Simulation summary

rev-vdW-DF2 run on TaSi₂(10-12) surface reaction SiI₂* → SiI* + I* (Si-terminated slab, 15.7 at./nm² of preadsorbed Si), simulation cell of 1.53 nm² in the surface plane (remark: not checked against measurements; the surface itself rearranges; the layer rearranges into a lower form than its reference; the layer is metastable) finished: reaction energy relative to isolated adsorbed species, without coadsorbate interactions = -0.28 eV
PBEsol on r2SCAN+rVV10 geometries run on shorted metal-ferroelectric-metal structure of Pca2_1 HfO₂(111) with Ru(0001) as top and bottom electrodes, 6 cation planes thick, hcp Ru strained to fit the film, abrupt single-domain model, polarization counted from cubic fluorite, with 1/2 O removed and 1/2 F added for each outermost cation at its top interface, at the top electrode (remark: the same calculation in r2SCAN+rVV10 missed its lab check; includes any change in the interface's bonding) finished: electron barrier change ΔΦn upon polarization switching (away from the electrode minus toward it) = -0.31 eV